First-principles data

## SrPtIrO6 [No. 149]
r2SCAN meta-GGA results
electron effective mass m*: 7.20 m0

## Na6MgS4 [P63mc]
HSE06 hybrid DFT results
theoretical bandgap: 3.56 eV

## TaNb5Rh2 [No. 115]
r2SCAN meta-GGA results
lightness (L*): 85
CIELAB red-green coordinate a*: -2
b* value: 0.00
chroma (C*ab): 2

## Fe3Pt [Cmcm]
r2SCAN meta-GGA results
density of states at the Fermi level: 0.61 per eV per atom